Simulation summary

zinc-blende aluminum arsenide / r2SCAN meta-GGA / enthalpy of formation -0.63 eV/atom [observed: formation enthalpy -120 kJ/mol]
Hf2Mn3Ga (R-3m, No. 166), +1% biaxial strain in the (0001) plane, other dimensions held / HSE06 hybrid DFT / lowest optical-branch frequency at the BZ center (negative for an imaginary mode) 111.1 cm-1
ordered Zr2.5Ti0.5Sn (I4/mmm, No. 139), +1.5% shear strain between [001] and [110] / DFT (PBEsol) / theoretical band gap 0.00 eV
NbCuAg (P63/mmc) / BLYP (remark: doubtful: it includes the strain energy of another functional's geometry) / enthalpy of formation 0.20 eV/atom
RhAsTe (P213) / r2SCAN meta-GGA / Hill shear modulus 84.33 GPa / E_Hill 207.8 GPa / single-crystal elastic constant C11 275.8 GPa / single-crystal elastic constant C12 55.68 GPa / single-crystal elastic constant C44 70.50 GPa
barium tritelluride (P-421m, No. 113) / r2SCAN meta-GGA (remark: doubtful) / static relative permittivity 20.6
AgGaGeO4 (I-4, No. 82) / TASK / effective mass of electrons 0.38 mₑ
Ca2SrHf2O7 (I4/mmm) / HISS+SOC / cell volume per atom 14.0 Å3/atom
B2NAs (P-4m2, No. 115), at 7.5 GPa / r2SCAN meta-GGA / a-axis length 2.955 Å / unit-cell parameter c 4.237 Å / ρ 4.961 g cm⁻³ / average nearest-neighbor distance 1.762 Å / smallest first-neighbour distance of boron 1.696 Å / distance from boron to the furthest atom in its first coordination sphere 1.696 Å
HfPtPd2 (P4/mmm, No. 123) / DFT (PBEsol) (remark: without LO-TO splitting) / highest-frequency Γ mode without LO–TO splitting 202 cm-1
silver lanthanum molybdate (I-4, No. 82) / r2SCAN meta-GGA / lowest optical-branch frequency at the BZ center (negative for an imaginary mode) 75.60 cm-1 / direction-averaged optical dielectric constant 4.450 / static refractive index n(0) averaged over directions 2.109 / double refraction (n_e − n_o) -0.033
HfZrMoCu (F-43m, No. 216), on the lattice of HfZrMoIr / r2SCAN meta-GGA (remark: without LO-TO splitting) / highest-frequency Γ mode without LO–TO splitting 195 cm-1
PtPdSn (C2/m, No. 12) / PET-OMat-S (machine-learned potential) / enthalpy of formation -0.43 eV/atom
WRu5 (P-62m, No. 189) / HSE06 hybrid DFT / single-crystal elastic constant C33 740.1 GPa / single-crystal elastic constant C44 212.8 GPa / ν_H 0.245 / aggregate compressional wave velocity V_P 6.810 km s⁻¹ / isotropic aggregate V_S 3.955 km s⁻¹ / elastic Debye temperature θ_D 547.1 K
NaY2AgSe4 (P2/m, No. 10) / DFT (PBEsol) (remark: without LO-TO splitting) / highest-frequency Γ mode without LO–TO splitting 217 cm-1
Ca3STe2 (I4/mmm, No. 139) / DFT (PBEsol) / lowest optical-branch frequency at the BZ center (negative for an imaginary mode) 51.26 cm-1